Simulation summary

Within r2SCAN on HSE06 geometries, the point defect Br(O) in m-hafnium oxide (charge 0, spin 1/2, on the O site with 3 Hf at a mean 2.08 Å, about C1 symmetry) is found to have a spin population summed over all Br atoms of 0.01 electrons, a spin population summed over all Hf atoms of 0.67 electrons and a spin population summed over all O atoms of 0.32 electrons.